Calculated properties

A V_Ga-V_As pair in AsGa (charge 0, atom: As with 4 Ga at 2.40 to 2.50 Å, 4.0 Å from the defect) was studied in DFT-r2SCAN, where its Bader charge of As (ground state) equals -0.67 e and its change in the Bader charge of As (from the perfect crystal) equals 0.00 e.